DFT results

Crystal	Functional	Remark	Electron barrier height [eV]	Hole barrier height [eV]
GaP(110) contacted by Ta	r²SCAN with HSE06 band edges	this method failed a lab check: a barrier's change between two contacts on one III–V crystal; this method failed a lab check: a barrier's change between two nitrides or other such compounds on Si or Ge	1.45	0.784
fcc Ag(100) on top of anti-Ruddlesden-Popper Ca$_{4}$P$_{2}$O(001)	r²SCAN+rVV10 with HSE06 band edges	this method failed a lab check: a barrier's change between two metals on one substrate	0.475	1.56
tetragonal Nb$_{5}$Te$_{4}$(100) on top of cubic CeO$_{2}$(110)	r²SCAN+rVV10 with HSE06 band edges	this method failed a lab check: a barrier's change between two metals on one substrate	0.755	2.72
fcc Au(100) on top of cubic MgSe(100)	r²SCAN+rVV10 with HSE06 band edges	this method failed a lab check: a barrier's change between two metals on one substrate	0.936	1.60
hexagonal Hf$_{2}$S(0001) on top of zinc-blende ZnTe(110)	r²SCAN+rVV10 with HSE06 band edges	this method failed a lab check: a barrier's change between two metals on one substrate	0.591	1.44
tetragonal TaO$_{2}$(100) on top of cubic GaN(110)	r²SCAN+rVV10 with HSE06 band edges	this method failed a lab check: a barrier's change between two metals on one substrate	0.372	2.63
hexagonal TaB$_{2}$(10$\bar{1}$2) on top of wurtz-stannite Cu$_{2}$ZnSiS$_{4}$(110), lattice match 2	r²SCAN+rVV10 with HSE06 band edges	this method failed a lab check: a barrier's change between two metals on one substrate	1.09	1.61
Fm-3m Rh(100) on Fm-3m SrO(100)	r²SCAN+rVV10 with HSE06 band edges	this method failed a lab check: a barrier's change between two metals on one substrate	1.64	3.13